1. monoclinic MoSSe (Pm), two-dimensional (2D) nanosheet, 2 layers: HSE06@PBE (remark: doubtful) electron affinity 3.9 eV
2. bcc Au, Cd_{Au} defect, 1 in 32: PET-MAD-S 1.6 (machine-learned potential) energy of substitution -0.5 eV
3. tetragonal KMgAs(1 0 0) surface (P4/nmm), 4.6 Å film: RPBE electron affinity 0.8 eV
4. In4TeSeS2 (P3m1): PBE+D3(BJ) a-axis length 4.031 Å, c-axis length 16.66 Å
5. monoclinic Ge5Si7 (Cm), V_{Ge} (q = 0) defect (site 2 of 5), 36-atom cell, Ge-rich: DFT-PBE (remark: doubtful: it includes the strain energy of another functional's geometry) defect formation enthalpy ΔH_f 3.2 eV
6. monoclinic ordered Hf0.5Ti0.5NBr0.5Cl0.5 (Pm): SevenNet-0+D3(BJ) (machine-learned potential) volume 19 A^3/atom
7. Nb2S3Te (Pmn21), neutral H interstitial, 24-atom cell: vdW-DF-cx density of states within about 0.4 eV of the Fermi energy 0.590 states/eV per atom
8. orthorhombic HfWO4(1 0 0) surface (Cmmm), 6.8 Å film: CHGNet 0.3.0 (machine-learned potential) γ_surf 0.7 J/m²